Relaxed structures from a DFT study of Si on Y's site next to Zr on Y's site in Y2O3 (Ia-3)

They can include metastable forms, forms that only their symmetry keeps from distorting, and reference structures, such as a clean host or a free molecule. Many lattices were held, and may come from another functional. Learned potentials proposed many of the starting structures, and made any amorphous part.

A supercell with the defect (48 O, 1 Si, 30 Y and 1 Zr atoms, charge -1, net moment 1 μB), relaxed in r2SCAN:
80
Lattice="0 10.6089 0 0 0 -10.6089 -10.6089 0 0" pbc="T T T"
Y -2.621 2.311 -10.57
Y -5.306 5.351 -10.589
Zr -0.041 10.591 -10.604
O -9.099 6.732 -9.589
O -1.491 9.268 -9.607
O -6.782 1.4 -9.471
O -3.795 3.947 -9.549
O -6.404 9.132 -9.309
O -1.063 1.408 -9.213
O -9.568 3.864 -9.215
O -4.223 6.832 -9.238
O -3.95 1.062 -9.112
O -6.671 4.262 -9.125
O -1.363 6.364 -9.134
O -9.309 9.652 -9.148
Y -5.304 2.671 -8.266
Y -0.006 7.961 -8.302
Y -7.633 0.013 -7.954
Y -8.311 5.301 -7.976
Y -2.969 5.317 -7.949
Y -2.322 10.6 -7.946
Y -5.331 7.951 -7.652
Y -10.594 2.636 -7.637
O -9.236 1.041 -6.818
O -1.36 4.256 -6.793
O -6.669 6.328 -6.827
O -3.951 9.539 -6.822
O -4.237 3.813 -6.671
O -9.583 6.76 -6.71
O -1.087 9.103 -6.717
O -6.347 1.486 -6.638
O -1.536 1.382 -6.379
O -9.089 3.913 -6.357
O -3.823 6.675 -6.358
O -6.799 9.214 -6.392
Y -10.592 0.017 -5.255
Y -8.02 2.287 -5.274
Y -2.637 2.986 -5.283
Y -10.591 5.271 -5.269
Y -5.308 5.284 -5.309
Y -7.987 7.607 -5.314
Y -2.639 8.281 -5.317
Y -5.288 10.572 -5.349
O -9.3 9.077 -4.493
O -3.836 1.369 -4.253
O -1.482 6.683 -4.268
O -6.796 3.868 -4.235
O -9.732 1.691 -4.072
O -1.074 3.814 -3.882
O -6.335 6.771 -3.941
O -4.263 9.098 -3.943
O -6.666 0.872 -3.778
O -3.94 4.263 -3.795
O -9.22 6.323 -3.787
O -1.424 9.575 -3.818
Y -10.583 8.032 -3.017
Y -5.3 2.659 -2.931
Y -7.595 5.301 -2.651
Y -3.01 10.59 -2.654
Y -2.285 5.289 -2.648
Si -7.398 0.516 -2.28
Y -10.556 2.551 -2.257
Y -5.306 7.941 -2.342
O -6.743 9.649 -1.677
O -9.184 4.208 -1.514
O -3.932 6.37 -1.503
O -1.357 0.886 -1.412
O -4.146 1.535 -1.371
O -6.268 3.926 -1.371
O -1.054 6.759 -1.396
O -9.852 9.101 -1.176
O -6.822 6.766 -1.057
O -3.876 9.244 -1.052
O -1.462 3.884 -1.032
O -9.532 1.534 -0.441
Y -8.049 8.366 -0.062
Y -5.339 0.107 -0.027
Y -7.9 2.938 -0.037
Y -10.578 5.293 -0.027
Y -2.636 7.629 -0.037

A supercell with the defect (48 O, 1 Si, 30 Y and 1 Zr atoms, charge -1, net moment 1 μB), relaxed in HSE06:
80
Lattice="0 10.6089 0 0 0 -10.6089 -10.6089 0 0" pbc="T T T"
Y -2.62 2.307 -10.57
Y -5.31 5.35 -10.59
O -9.103 6.732 -9.588
O -1.482 9.267 -9.606
O -6.776 1.4 -9.471
O -3.799 3.946 -9.549
O -6.403 9.14 -9.301
O -1.059 1.401 -9.216
O -9.571 3.868 -9.213
O -4.229 6.829 -9.238
O -3.945 1.065 -9.113
O -6.673 4.259 -9.128
O -1.367 6.367 -9.135
O -9.303 9.651 -9.15
Y -5.304 2.671 -8.269
Y -0.007 7.961 -8.307
Y -7.627 0.017 -7.952
Y -8.314 5.299 -7.977
Y -2.977 5.317 -7.951
Y -2.315 10.6 -7.947
Y -10.596 2.637 -7.631
Y -5.329 7.953 -7.646
O -9.234 1.046 -6.816
O -1.365 4.256 -6.793
O -6.671 6.332 -6.828
O -3.947 9.541 -6.819
O -4.24 3.817 -6.672
O -9.579 6.753 -6.716
O -1.089 9.104 -6.721
O -6.349 1.485 -6.638
O -1.534 1.384 -6.382
O -9.094 3.913 -6.357
O -3.826 6.676 -6.359
O -6.793 9.216 -6.39
Y -10.591 0.016 -5.254
Y -8.026 2.289 -5.272
Y -2.639 2.991 -5.285
Y -10.595 5.276 -5.272
Y -5.31 5.285 -5.309
Y -7.991 7.603 -5.318
Y -2.637 8.285 -5.318
Y -5.283 10.573 -5.348
O -9.316 9.061 -4.508
O -1.481 6.685 -4.265
O -3.832 1.37 -4.25
O -6.794 3.866 -4.233
O -9.734 1.687 -4.068
O -1.077 3.823 -3.888
O -6.339 6.769 -3.941
O -4.258 9.097 -3.943
O -6.65 0.87 -3.77
O -3.939 4.262 -3.799
O -9.22 6.324 -3.792
O -1.424 9.574 -3.819
Y -10.585 8.032 -3.02
Y -5.298 2.662 -2.928
Y -7.596 5.303 -2.652
Y -3.012 10.588 -2.653
Y -2.282 5.29 -2.65
Si -7.383 0.511 -2.276
Y -10.558 2.554 -2.257
Y -5.303 7.939 -2.34
O -6.728 9.649 -1.666
O -9.188 4.21 -1.512
O -3.932 6.369 -1.498
O -1.357 0.88 -1.406
O -4.142 1.535 -1.369
O -6.28 3.932 -1.373
O -1.06 6.752 -1.394
O -9.851 9.097 -1.169
O -6.819 6.771 -1.059
O -3.877 9.242 -1.054
O -1.463 3.882 -1.035
O -9.532 1.533 -0.458
Y -8.049 8.368 -0.054
Y -5.334 0.109 -0.023
Y -7.904 2.937 -0.038
Y -10.582 5.292 -0.026
Y -2.637 7.625 -0.035
Zr -0.035 10.594 0

A supercell with the defect (48 O, 1 Si, 30 Y and 1 Zr atoms, charge -1, net moment 1 μB), relaxed in PBEsol:
80
Lattice="0 10.6089 0 0 0 -10.6089 -10.6089 0 0" pbc="T T T"
Y -2.622 2.303 -10.572
Y -5.308 5.347 -10.59
Zr -0.036 10.591 -10.608
O -9.11 6.731 -9.588
O -1.483 9.265 -9.604
O -6.775 1.399 -9.469
O -3.804 3.943 -9.548
O -6.409 9.137 -9.3
O -1.061 1.406 -9.217
O -9.57 3.865 -9.213
O -4.226 6.822 -9.235
O -3.944 1.066 -9.117
O -6.675 4.257 -9.13
O -1.368 6.366 -9.136
O -9.306 9.648 -9.15
Y -5.303 2.67 -8.272
Y -0.01 7.962 -8.308
Y -7.625 0.014 -7.951
Y -8.319 5.3 -7.977
Y -2.981 5.316 -7.95
Y -2.314 10.602 -7.948
Y -10.597 2.637 -7.629
Y -5.33 7.951 -7.644
O -9.233 1.047 -6.812
O -1.366 4.256 -6.788
O -6.673 6.33 -6.823
O -3.946 9.539 -6.815
O -4.238 3.82 -6.672
O -9.581 6.753 -6.715
O -1.091 9.111 -6.719
O -6.349 1.481 -6.64
O -1.529 1.387 -6.385
O -9.099 3.913 -6.36
O -3.829 6.679 -6.36
O -6.789 9.213 -6.39
Y -10.591 0.02 -5.255
Y -8.021 2.291 -5.276
Y -2.638 2.994 -5.286
Y -10.595 5.275 -5.273
Y -5.309 5.287 -5.308
Y -7.99 7.597 -5.318
Y -2.639 8.29 -5.317
Y -5.284 10.575 -5.348
O -9.318 9.063 -4.51
O -3.833 1.371 -4.25
O -1.476 6.688 -4.264
O -6.789 3.871 -4.233
O -9.721 1.685 -4.065
O -1.076 3.823 -3.887
O -6.339 6.769 -3.938
O -4.259 9.103 -3.94
O -6.655 0.889 -3.777
O -3.936 4.263 -3.802
O -9.218 6.322 -3.797
O -1.422 9.575 -3.823
Y -10.585 8.03 -3.027
Y -5.295 2.66 -2.936
Y -7.592 5.301 -2.652
Y -3.014 10.587 -2.654
Y -2.279 5.29 -2.649
Si -7.41 0.517 -2.273
Y -10.556 2.555 -2.251
Y -5.302 7.939 -2.334
O -6.733 9.643 -1.661
O -9.186 4.207 -1.506
O -3.931 6.368 -1.495
O -1.355 0.891 -1.41
O -4.146 1.525 -1.371
O -6.279 3.924 -1.374
O -1.06 6.754 -1.394
O -9.845 9.101 -1.179
O -6.815 6.764 -1.057
O -3.874 9.239 -1.056
O -1.46 3.882 -1.036
O -9.52 1.53 -0.46
Y -8.049 8.366 -0.054
Y -5.336 0.105 -0.024
Y -7.899 2.945 -0.034
Y -10.583 5.292 -0.025
Y -2.638 7.621 -0.034

A supercell with the defect (48 O, 1 Si, 30 Y and 1 Zr atoms, charge -1, net moment 1 μB), relaxed in RPBE:
80
Lattice="0 10.6089 0 0 0 -10.6089 -10.6089 0 0" pbc="T T T"
Y -2.625 2.312 -10.571
Y -5.308 5.351 -10.589
O -3.792 3.949 -9.555
O -9.095 6.726 -9.594
O -1.502 9.268 -9.607
O -6.789 1.397 -9.474
O -6.401 9.124 -9.312
O -1.064 1.421 -9.215
O -9.573 3.855 -9.218
O -4.228 6.837 -9.242
O -3.955 1.055 -9.107
O -6.671 4.265 -9.121
O -1.362 6.357 -9.129
O -9.313 9.649 -9.136
Y -5.304 2.67 -8.266
Y -0.009 7.958 -8.3
Y -7.634 0.012 -7.955
Y -8.312 5.301 -7.977
Y -2.971 5.316 -7.95
Y -2.322 10.602 -7.944
Y -5.332 7.952 -7.655
Y -10.596 2.637 -7.637
O -9.237 1.038 -6.822
O -1.358 4.262 -6.798
O -6.667 6.325 -6.835
O -3.953 9.543 -6.829
O -4.241 3.806 -6.668
O -9.586 6.769 -6.705
O -1.08 9.099 -6.711
O -6.342 1.494 -6.637
O -1.539 1.379 -6.371
O -9.083 3.918 -6.353
O -3.817 6.673 -6.355
O -6.805 9.217 -6.39
Y -5.288 10.572 -5.351
Y -8.017 2.29 -5.275
Y -2.637 2.986 -5.282
Y -10.59 5.272 -5.268
Y -5.308 5.285 -5.31
Y -7.986 7.612 -5.311
Y -2.637 8.28 -5.317
Y -10.583 0.016 -5.248
O -9.272 9.098 -4.47
O -3.829 1.365 -4.259
O -1.486 6.68 -4.272
O -6.801 3.874 -4.242
O -9.721 1.686 -4.062
O -1.068 3.807 -3.883
O -6.333 6.782 -3.945
O -4.266 9.09 -3.946
O -6.674 0.872 -3.782
O -3.942 4.267 -3.789
O -9.222 6.323 -3.78
O -1.417 9.578 -3.812
Y -10.577 8.034 -3.017
Y -5.305 2.654 -2.935
Y -7.596 5.301 -2.653
Y -3.013 10.587 -2.657
Y -2.285 5.289 -2.649
Si -7.433 0.529 -2.274
Y -10.553 2.547 -2.257
Y -5.31 7.943 -2.34
O -6.76 9.645 -1.679
O -9.189 4.209 -1.523
O -3.936 6.365 -1.511
O -1.354 0.884 -1.426
O -4.152 1.54 -1.372
O -6.266 3.918 -1.372
O -1.05 6.768 -1.394
O -9.846 9.104 -1.185
O -6.829 6.76 -1.052
O -1.471 3.888 -1.028
O -3.874 9.245 -1.049
O -9.514 1.519 -0.445
Y -8.05 8.364 -0.061
Y -5.345 0.108 -0.032
Y -7.893 2.938 -0.043
Y -10.58 5.291 -0.028
Y -2.638 7.628 -0.039
Zr -0.043 10.587 0
